Simulation summary

IGZO (P2/m), N substitutional on O, Ga/Zn row ordering, q = +1, S = 1, O site with 2 Ga + 2 Zn neighbors, mean bond length 1.99 Å, near-Cs symmetry by DD-PBE0 on HSE06 geometries (remark: this charge is never the stable one) → net spin magnetization summed over all Ga sites -0.01 electrons, net spin magnetization summed over all In sites 0.00 electrons, net spin magnetization summed over all N sites 1.50 electrons, net spin magnetization summed over all O sites 0.41 electrons, net spin magnetization summed over all Zn sites 0.11 electrons
wurtzite GaN (P63mc), interstitial W, charge +3, spin 1/2, about Cs symmetry by DD-PBE0 on HSE06 geometries → net spin magnetization summed over all Ga sites 0.04 electrons, net spin magnetization summed over all N sites 0.14 electrons, net spin magnetization summed over all W sites 0.83 electrons
β-gallium oxide, vacancy–Ge complex (V_Ga–Ge_Ga), charge 0, spin 1, on the Ga site with 4 O at a mean 1.84 Å and the Ga site with 4 O at a mean 1.84 Å, about C2h symmetry by DD-PBE0 on HSE06 geometries → net spin magnetization summed over all Ga sites -0.03 electrons, net spin magnetization summed over all Ge sites 0.00 electrons, net spin magnetization summed over all O sites 2.03 electrons